Calculated properties

When interstitial As in Ga3AlP4 [P-43m] (an ordered alloy) is calculated with DD-RSH-CAM (remark: the guest may have taken a host atom's site), the r_min(As–P), charge state q = +3 is 2.38 angstrom and the r_min(As–P), charge state q = +1 is 2.32 angstrom.

When the As interstitial in GaAl3P4 [No. 215] (ordered alloy) is calculated with DD-RSH-CAM, the r_min(As–P), charge state q = +1 is 2.32 angstrom and the r_min(As–P), charge state q = -1 is 2.31 angstrom.